Simulation summary

Calculations on Oᵢ-Pt(Si) in Si (elemental silicon) (charge +1, spin 1/2, about Cs symmetry) with DD-PBE0 on HSE06 geometries (remark: probably depends on the cell's size) yield a net spin magnetization summed over all O sites of 0.01 electrons, a net spin magnetization summed over all Pt sites of 0.14 electrons and a net spin magnetization summed over all Si sites of 0.85 electrons.
Calculations on the band of the torsion of CH3 bonded to N (the lower in wavenumber of 2 such; 4 modes per cell) at the reacting site after the step Hf(NMe2)4 → Hf(NMe2)3* + NMe2* on bare Ru(0001) (1.0 nm² cell) with r²SCAN+rVV10 (remark: not checked against measurements; the product may have lower forms) yield an infrared intensity per cell for polarization perpendicular to the surface of 0.7 km/mol.
With HSE06 on r²SCAN geometries, we obtain for a Ga atom (neighbours O at 1.84, 1.86, 1.87 and 1.95 Å; nearest metal Ga at 2.96 Å; 3.73 Å from the defect) at an O vacancy (charge +1; the missing O was bonded to 3 Ga; nearest metals Ga at 1.7 Å, Ga at 1.8 Å, Ga at 2.3 Å, Ga at 3.4 Å and Ga at 3.4 Å) in amorphous GaZnO_x (Ga/Zn = 5/1) (remark: not checked against measurements; a learned potential made the glass; this method's Ga and In couplings were 30 to 70% too small in two measured radicals; the isotropic part lacks core polarization; this form is never the stable one in HSE06) a ⁶⁹Ga isotropic HFC constant of 38.1 MHz, a smallest-magnitude principal value of the ⁶⁹Ga hyperfine tensor of 36.0 MHz, an intermediate-magnitude principal value of the ⁶⁹Ga hyperfine tensor of 36.4 MHz and a ⁶⁹Ga hyperfine principal value (largest in magnitude) of 42.0 MHz.
Calculations on the gas-phase ligand exchange Cu(iPr-amd) + Al(CH3)3 → Cu(CH3) + Al(iPr-amd)(CH3)2 (iPr-amd: N,N'-diisopropylacetamidinate) with ωB97M-V//ωB97X-D3(BJ) (remark: not checked against measurements) yield a relative enthalpy ΔH of the singlet TS in step 2 of 2 at 298 K (separated reactants as zero) of -130.5 kJ/mol.
Calculations on Al(CH₃)ClF(ads) → AlClF(ads) + CH₃(ads) on γ-TiAl(110) with Al termination with optB88-vdW//rev-vdW-DF2 (remark: the same calculation in rev-vdW-DF2 missed its lab check) yield an Ea from the adsorbed reactant of 0.62 eV and a transition-state energy referenced to the vapor-phase reactant of -1.20 eV.
Calculations on gaseous IrCp(CO) (name: carbonyl(cyclopentadienyl)iridium) with binary-encounter-Bethe (BEB) theory on Hartree-Fock orbitals with an ωB97M-V threshold (remark: not checked against measurements; Hartree-Fock's electronic state may differ from DFT's; a ground state's spin is unsure) yield a peak value of the total electron ionisation cross-section Q_ion of 18.7 Å² and a position of the maximum in the electron ionisation cross-section of 78 eV.
Calculations on the strontium–molybdenum neutral-atom pair in isolation (lowest electronic state found, spin-unrestricted) with scalar-relativistic r²SCAN yield an expectation value of the S² operator with the atoms 0.3 Å apart of 1.00, an expectation value of the S² operator with the atoms 0.4 Å apart of 2.00, an expectation value of the S² operator with the atoms 0.45 Å apart of 0.00, an expectation value of the S² operator with the atoms 0.5 Å apart of 0.00, an expectation value of the S² operator with the atoms 0.6 Å apart of 0.00 and an expectation value of the S² operator with the atoms 0.7 Å apart of 0.00.
With rev-vdW-DF2 on r²SCAN+rVV10 geometries, we obtain for one He atom in hydrogen-free silicon oxycarbide glass with 9 atomic percent carbon (simulated as Si₄₂C₁₀O₆₄) (at one cell's bottleneck, in a ring of 6 Si, 1 C and 5 O atoms, centred 1.78 Å from the nearest atom of the undisturbed glass, closest contact He to O 2.16 Å) (remark: not checked against measurements; the glass is a bond-switching model) an overall permeation barrier along the optimal minimum-energy path (MEP) through the glass, referenced to the isolated gas species of 0.74 eV and a migration barrier from the lowest-energy site to the highest saddle point on the most favorable path through the glass of 0.79 eV.
Calculations on a single arsenic atom substituted into the tungsten lattice 3.1 Å beneath the (100) face with rev-vdW-DF2 yield a vertical position of As above the clean surface's outermost atoms of -3.17 Å, an off-site displacement of As of 0.09 Å, a distance between As and the closest W atom of 2.69 Å, a Bader effective charge of As of -0.54 e and a Δr_max (host atoms) of 0.05 Å.
Calculations on regular network In-O bond near the interface of a-InGaZnO₄ with an a-Al₂O₃ overlayer (2.0 Å into the amorphous InGaZnO4 from interface 1, total charge 0, reaction: In-O + NH3 → In-NH2 + H-O) with HSE06 (remark: one path at one site in one model; the bonds that change differ from those named; an end point may not be fully relaxed; the path dips below its end; not checked against measurements) yield a ΔEFS vs. neutral site + NH₃(g) of 0.69 eV.
Calculations on Rh-site W at the [1-10] symmetric tilt Σ3 (112) grain boundary in CsCl-type RhAl (substituting on the most open Rh site, one solute atom per 0.87 nm²) with r2SCAN (remark: not checked against measurements) yield a ΔE_seg from a substitutional site in bulk RhAl (negative = attractive) of -0.52 eV.
With r²SCAN+rVV10 with spin–orbit coupling, we obtain for interstitial W inside the layer in free-standing monolayer WSe2 (2H) under 2% biaxial compression (remark: the same atoms are lower as another defect; such values missed their lab check) a trap level Et − Ev (2+/+) of -0.42 eV, a trap depth Ec − Et (2+/+) of 1.84 eV, a CTL (+2/+1) w.r.t. vacuum of -5.45 eV, a trap level Et − Ev (+/0) of -0.08 eV, a trap depth Ec − Et (+/0) of 1.50 eV and a CTL (+1/0) w.r.t. vacuum of -5.10 eV.